DFT results

compound & theory & calculated VBM–CBM gap [eV] \\
\hline
baddeleyite-type ScOF & r2SCAN+SOC & 5.04 \\